Simulation summary

## ZnSbBO5 [C2/c]
r2SCAN results
remark: has imaginary modes
lowest phonon frequency ω_min (imaginary shown as negative): -84 cm-1
max. phonon frequency: 1064 cm-1
highest LO phonon frequency at Γ: 1064 cm-1

## Ba₃SrSn₂O₆ [P-3m1, No. 164]
r2SCAN results
remark: has imaginary modes
lowest phonon frequency ω_min (imaginary shown as negative): -126 cm-1
max. phonon frequency: 681 cm-1

## Li3Ta7O19 [P63/m]
r2SCAN results
remark: has imaginary modes
lowest phonon frequency ω_min (imaginary shown as negative): -209 cm-1
max. phonon frequency: 999 cm-1

## CaTaBO₅ [C2/c, No. 15]
r2SCAN results
remark: has imaginary modes
lowest phonon frequency ω_min (imaginary shown as negative): -93 cm-1
max. phonon frequency: 1022 cm-1

## SrGe(PO4)2 [C2/m]
r2SCAN results
remark: has imaginary modes
lowest phonon frequency ω_min (imaginary shown as negative): -47 cm-1
max. phonon frequency: 1227 cm-1
highest LO phonon frequency at Γ: 1227 cm-1

## Sc2Cu2In [P4/mbm]
r2SCAN results
remark: has imaginary modes
lowest phonon frequency ω_min (imaginary shown as negative): -42 cm-1
max. phonon frequency: 246 cm-1

## β-BaCu₄S₃
r2SCAN results
remark: has imaginary modes
lowest phonon frequency ω_min (imaginary shown as negative): -24 cm-1

## LiNO₃·3H₂O [Cmcm, No. 63]
r2SCAN+rVV10 results
remark: has imaginary modes
lowest phonon frequency ω_min (imaginary shown as negative): -157 cm-1
max. phonon frequency: 3720 cm-1
highest LO phonon frequency at Γ: 3720 cm-1

## ScAlSe₃ [Ama2, No. 40]
r2SCAN+rVV10 results
remark: has imaginary modes
lowest phonon frequency ω_min (imaginary shown as negative): -12 cm-1
max. phonon frequency: 434 cm-1
highest LO phonon frequency at Γ: 434 cm-1

## WSe₂ [P-6m2, No. 187]
r2SCAN+rVV10 results
remark: has imaginary modes
lowest phonon frequency ω_min (imaginary shown as negative): -14 cm-1
max. phonon frequency: 310 cm-1

## Mg₃MnH₇ [P6₃/mmc, No. 194]
r2SCAN results
remark: has imaginary modes
lowest phonon frequency ω_min (imaginary shown as negative): -109 cm-1
max. phonon frequency: 1791 cm-1

## Cu₃TiO₄ [P2/m, No. 10]
r2SCAN+U results
remark: has imaginary modes
lowest phonon frequency ω_min (imaginary shown as negative): -58 cm-1
max. phonon frequency: 817 cm-1

## CaAgO2 [Cmmm]
r2SCAN results
remark: has imaginary modes
lowest phonon frequency ω_min (imaginary shown as negative): -108 cm-1

## CaGa2MoO6 [C2/c]
r2SCAN+U results
remark: has imaginary modes
lowest phonon frequency ω_min (imaginary shown as negative): -53 cm-1
max. phonon frequency: 802 cm-1
highest LO phonon frequency at Γ: 793 cm-1

## Ba₂InIrO₆ [C2/m, No. 12]
r2SCAN results
remark: has imaginary modes
lowest phonon frequency ω_min (imaginary shown as negative): -278 cm-1

## cubic KCaCl₃
r2SCAN+rVV10 results
remark: has imaginary modes
lowest phonon frequency ω_min (imaginary shown as negative): -69 cm-1
max. phonon frequency: 353 cm-1
highest LO phonon frequency at Γ: 353 cm-1

## cubic BaZrO₃ [Pm-3m, No. 221]
r2SCAN results
remark: has imaginary modes
lowest phonon frequency ω_min (imaginary shown as negative): -22 cm-1
max. phonon frequency: 800 cm-1
highest LO phonon frequency at Γ: 691 cm-1

## Ba₅Bi₂OS [P4/mmm, No. 123]
r2SCAN+rVV10 results
remark: has imaginary modes
lowest phonon frequency ω_min (imaginary shown as negative): -77 cm-1
max. phonon frequency: 382 cm-1
highest LO phonon frequency at Γ: 273 cm-1

## ScF₃ [Pm-3m, No. 221]
r2SCAN results
remark: has imaginary modes
lowest phonon frequency ω_min (imaginary shown as negative): -17 cm-1
max. phonon frequency: 672 cm-1
highest LO phonon frequency at Γ: 672 cm-1

## CaYAl₃O₇ [P2₁, No. 4]
r2SCAN results
remark: has imaginary modes
lowest phonon frequency ω_min (imaginary shown as negative): -42 cm-1
max. phonon frequency: 939 cm-1
highest LO phonon frequency at Γ: 939 cm-1

## RbAlO₂ [Fd-3m, No. 227]
r2SCAN results
remark: has imaginary modes
lowest phonon frequency ω_min (imaginary shown as negative): -132 cm-1
max. phonon frequency: 995 cm-1
highest LO phonon frequency at Γ: 995 cm-1

## Sc₄TiO₄Se₄ [C2/m, No. 12]
r2SCAN results
remark: has imaginary modes
lowest phonon frequency ω_min (imaginary shown as negative): -190 cm-1

## BaAg₄Br₆ [I-42m, No. 121]
r2SCAN+rVV10 results
remark: has imaginary modes
lowest phonon frequency ω_min (imaginary shown as negative): -22 cm-1
max. phonon frequency: 186 cm-1
highest LO phonon frequency at Γ: 186 cm-1

## SrYCuTeS₂ [Cmcm, No. 63]
r2SCAN+rVV10 results
remark: has imaginary modes
lowest phonon frequency ω_min (imaginary shown as negative): -23 cm-1
max. phonon frequency: 303 cm-1
highest LO phonon frequency at Γ: 303 cm-1